PBEsol on HSE06 geometries predicts that the Ge$_\text{Ga}$-Li$_\text{Ga}$ complex in wurtzite gallium(III) nitride (charge +1, spin 1, about C1 symmetry, nucleus: N with 3 Ga at 1.94 to 1.95 Å and 1 Li at 2.33 Å, with the most spin) has an isotropic ¹⁴N hyperfine coupling a of 7.58 MHz, an axial ¹⁴N hyperfine coupling b (A∥ = a + 2b) of 10.7 MHz, a quadrupole coupling eQVzz/h of ¹⁴N of 1.58 MHz and a net spin on the atom (in its Voronoi cell) of 0.495 electrons. DD-PBE0 on HSE06 geometries predicts that the Ge$_\text{Al}$-Si$_\text{Al}$ complex in w-aluminium nitride (charge +1, spin 1/2, about Cs symmetry, nucleus: N with 3 Al at 1.87 to 1.91 Å and 1 Ge at 1.96 Å, 1.96 Å from the atom with the most spin) (remark: this charge is never the stable one) has an isotropic ¹⁴N hyperfine coupling a of 61.0 MHz, an axial ¹⁴N hyperfine coupling b (A∥ = a + 2b) of 6.65 MHz, a quadrupole coupling eQVzz/h of ¹⁴N of 1.51 MHz and a net spin on the atom (in its Voronoi cell) of 0.143 electrons.